First-principles data

Compound; Case; Theory; Remark; Vertical (-1 → 0) level relative to the valence band maximum of 4H-SiC [eV]; Relaxation energy after the vertical transition from charge -1 to 0 [eV]; Mass-weighted distortion ΔQ (0/-1) [amu^½ Å]
interstitial O near the interface of SiO2 on the polar faces of 4H-SiC; 4.6 Å into the 4H-SiC from interface 1, the Si face, (0001), of 4H-SiC against SiO2, bonded to 1 C + 1 Si at charge 0, bonded to 3 Si at charge -2; HSE06; "one site in one model; one charge is only metastable; a charge may be bound only by the small cell; this method missed its lab check"; 3.09; 0.38; 1.0